compound & space group & theory & magnetization M [μB/atom] \\
\hline
Ce$_{3}$Th$_{2}$O$_{10}$ & C2/m, no. 12 & r2SCAN+U & 0.0 \\
Na$_{4}$SiO$_{4}$ & P$\bar{1}$, no. 2 & DFT-PBE & 0.0 \\
KAgS & Pnma & HSEsol & 0.0 \\
CsCuSe & P6$_{3}$/mmc, no. 194 & optB86b-vdW & 0.0 \\
α-HfNI & - & r2SCAN+rVV10 & 0.0 \\
AgIrF8 & P4/nmm & DFT-PBE & 0.0 \\
SbSiI$_{7}$ & P6$_{3}$, no. 173 & r2SCAN+rVV10 & 0.0 \\
tetragonal CsN$_{3}$ & I4/mcm, no. 140 & DFT-HSE06 & 0.0 \\